[DFT (r2SCAN)] orthorhombic KGdF4: electron effective mass me* along the b direction = 32 mₑ
[DFT (r2SCAN)] Ca2RhTaO6 [#14]: electron m* at 7° relative to the a–b plane normal = 0.55 mₑ, electron effective mass me* along the b direction = 0.80 mₑ, me* at 7° from a = 0.81 mₑ
[r2SCAN+rVV10] RbTlHgBr4 [#11]: electron effective mass me* along the b direction = 0.85 mₑ, electron effective mass in a direction tilted 13 degrees from the c axis = 1.3 mₑ, electron eff. mass (13° off the (100) normal) = 2.9 mₑ
[r2SCAN+rVV10] K2BiScTe4 [P2/m]: electron effective mass me* along the b direction = 0.36 mₑ, [101]-direction electron mass = 1.5 mₑ, effective mass of electrons at an angle of 7° to [10−1] = 24 mₑ
[DFT (r2SCAN)] HoCrO4Br [#12]: electron effective mass in a direction tilted 19 degrees from the c axis = 2.9 mₑ, electron eff. mass (19° off the (100) normal) = 6.2 mₑ, electron effective mass me* along the b direction = 9.5 mₑ
[DFT (r2SCAN)] Zr2Pt2AlSb [I-42d]: ab-plane effective electron mass = 1.0 mₑ, electron effective mass along [001] = 1.0 mₑ
[r2SCAN+rVV10] Cs3Au2Br11 [#14]: electron eff. mass (24° off the (100) normal) = 2.1 mₑ, effective mass of electrons at an angle of 2° to [10−1] = 3.0 mₑ, electron effective mass me* along the b direction = 3.1 mₑ
[r2SCAN+U] Ca3CuNi2(PO4)4 [#15]: electron effective mass me* along the b direction = 43 mₑ
[r2SCAN+rVV10] Na4Dy3ScTe8 [#166]: ab-plane effective electron mass = 0.54 mₑ, electron effective mass along [001] = 0.89 mₑ
[r2SCAN+U] BiCrTeO6 [#163]: ab-plane effective electron mass = 0.99 mₑ, electron effective mass along [001] = 0.71 mₑ
[r2SCAN+U] Tl3ZnMn2F9 [P-3m1]: ab-plane effective electron mass = 0.50 mₑ, electron effective mass along [001] = 0.49 mₑ
[DFT (r2SCAN)] Sr2CaNpO6 [#14]: electron m* at 5° relative to the a–b plane normal = 10 mₑ, me* at 5° from a = 16 mₑ, electron effective mass me* along the b direction = 19 mₑ
[r2SCAN+U] CrMoO4 [I41md]: ab-plane effective electron mass = 2.0 mₑ, electron effective mass along [001] = 2.5 mₑ
[DFT (r2SCAN)] CuPO3F [P-1]: me* at 5° from a = 22 mₑ, electron m* at 7° relative to the a–b plane normal = 31 mₑ
[DFT (r2SCAN)] AmSb5O12 [R-3m]: ab-plane effective electron mass = 26 mₑ, electron effective mass along [001] = 22 mₑ
[r2SCAN+rVV10] KInP [#12]: electron effective mass me* along the b direction = 0.22 mₑ, me* at 14° from a = 0.38 mₑ, electron m* at 14° relative to the a–b plane normal = 1.5 mₑ
[DFT (r2SCAN)] HfZr3O8 [#2]: electron eff. mass (9° off the (100) normal) = 1.2 mₑ, electron m* at 6° relative to the a–b plane normal = 1.5 mₑ, me* at 8° from b = 7.4 mₑ
[r2SCAN+U+rVV10] ScCrI6 [#162]: ab-plane effective electron mass = 9.7 mₑ, electron effective mass along [001] = 7.8 mₑ
[r2SCAN+U+rVV10] TlFeCl3 [#15]: effective mass of electrons at an angle of 17° to [10−1] = 14 mₑ, effective mass of electrons at an angle of 9° to [101] = 24 mₑ
[r2SCAN+rVV10] BaSb2Se4 [Cmcm]: electron mass parallel to the a-axis = 0.15 mₑ, electron effective mass me* along the b direction = 0.19 mₑ, electron effective mass along [001] = 1.1 mₑ
[r2SCAN+rVV10] Rb2Zn3Se4 [#72]: electron effective mass along [001] = 0.21 mₑ, electron mass parallel to the a-axis = 0.22 mₑ, electron effective mass me* along the b direction = 0.23 mₑ
[DFT (r2SCAN)] SnB12H12 [#15]: electron effective mass in a direction tilted 12 degrees from the c axis = 0.56 mₑ, electron eff. mass (12° off the (100) normal) = 4.3 mₑ, electron effective mass me* along the b direction = 11 mₑ
[r2SCAN+rVV10] RbBaDyBr6 [#163]: ab-plane effective electron mass = 2.3 mₑ, electron effective mass along [001] = 13 mₑ
[DFT (r2SCAN)] Rb3BaZn2F9 [#164]: ab-plane effective electron mass = 0.51 mₑ, electron effective mass along [001] = 0.52 mₑ
[r2SCAN+U+rVV10] KMoCl6 [#8]: electron m* at 4° relative to the a–b plane normal = 1.4 mₑ, electron effective mass me* along the b direction = 1.7 mₑ, me* at 4° from a = 1.8 mₑ
[r2SCAN+rVV10] DySbI6 [#5]: effective mass of electrons at an angle of 5° to [101] = 0.58 mₑ, electron effective mass me* along the b direction = 2.2 mₑ, effective mass of electrons at an angle of 4° to [10−1] = 3.3 mₑ
[r2SCAN+rVV10] K3AcNp2Te6 [C2/m]: electron effective mass me* along the b direction = 0.37 mₑ, electron eff. mass (3° off the (100) normal) = 0.59 mₑ, electron effective mass in a direction tilted 3 degrees from the c axis = 0.80 mₑ
[DFT (r2SCAN)] PrB3O6 [#15]: electron effective mass me* along the b direction = 1.5 mₑ, electron effective mass in a direction tilted 7 degrees from the c axis = 2.1 mₑ, electron eff. mass (7° off the (100) normal) = 16 mₑ
[r2SCAN+rVV10] Hg(NO3)I [Pnma]: electron effective mass me* along the b direction = 0.97 mₑ, electron mass parallel to the a-axis = 1.0 mₑ, electron effective mass along [001] = 1.3 mₑ
[r2SCAN+rVV10] Fr2RhO3 [#63]: electron effective mass along [001] = 30 mₑ
[r2SCAN+rVV10] Cs3H2Br [#164]: ab-plane effective electron mass = 0.55 mₑ, electron effective mass along [001] = 0.49 mₑ
[r2SCAN+U+rVV10] TlAg2MoCl8 [#2]: electron effective mass in a direction tilted 11 degrees from the c axis = 1.7 mₑ, effective mass of electrons at an angle of 24° to [1−10] = 1.9 mₑ, effective mass of electrons at an angle of 4° to [110] = 5.3 mₑ